Calculated properties

## Ag2CoNiAl4 (P4mm)
PBEsol results
bulk modulus: 135 GPa